DFT results

* SiP2O6F2 [P-3], -1.5% biaxial strain in the (0001) plane: LDA calculated VBM–CBM gap 6.75 eV
* RuNi2Al3 [P-3m1], +0.75% biaxial strain in the (11-20) plane: HSEsol calculated VBM–CBM gap 0.00 eV
* Hf2VIn [P4/mmm, no. 123], (001) plane strained biaxially by +1%: PBEsol calculated VBM–CBM gap 0.00 eV
* Ba2La2O5 [P4/mmm, no. 123], with the lattice vectors of Ba2Y2O5: PBEsol calculated VBM–CBM gap 1.72 eV
* Ba4AsO6 [R-3c, no. 167]: HSE12s+SOC calculated VBM–CBM gap 0.00 eV
* Rb2AgBiF6 [Fm-3m, no. 225], with the lattice vectors of Rb2AgYF6: rSCAN calculated VBM–CBM gap 2.84 eV
* TiSn3Se8, two-dimensional (2D) nanosheet: PBEsol+DMFT calculated VBM–CBM gap 0.00 eV
* calcium fluoride hydride (CaHF) [Pmmn, no. 59]: GW (G0W0 from PBE) calculated VBM–CBM gap 5.16 eV